DFT results

| crystal | system | functional | remark | result |
|---|---|---|---|---|
| O vacancy with 2 N in place of 2 O beside it near the interface of amorphous Al2O3 on amorphous InGaZnO4 | within non-crystalline Al2O3, 0.6 Å from interface no. 1 | HISS | one site in one model; involves a charge at which two N have bonded as N2 or its anion; includes a wider rearrangement of the stack; an unsure charge correction; the same calculation in HSE06 missed its lab check | E(+6/0) − EV, with EV of amorphous InGaZnO4 2.88 eV |
| Sn_Ga-H complex near the a-HfO2/a-InGaZnO4 interface | within non-crystalline InGaZnO4, 1.2 Å from interface no. 1 | r2SCAN | one site in one model; one charge is only metastable; includes a wider rearrangement of the stack; an unsure charge correction; the same calculation in HSE06 missed its lab check | E(+2/+1) − EV, with EV of amorphous InGaZnO4 3.35 eV |
| complex of a Si vacancy and added H near the a-SiO2/a-InGaZnO4 heterointerface | within non-crystalline SiO2, 1.8 Å from interface no. 1 | HSE06 | one site in one model; one charge is only metastable; the passivant doesn't stay bonded at the defect; the defect moves or rebonds away from this site; includes a wider rearrangement of the stack; an unsure charge correction; this method missed its lab check | E(-1/-2) − EV, with EV of amorphous InGaZnO4 3.20 eV |